First-principles data

[DFT-HSE06] Ba2Au6MgTl5 (Pm) (remark: doubtful: it includes the strain energy of another functional's geometry): energy of formation = -0.4 eV/atom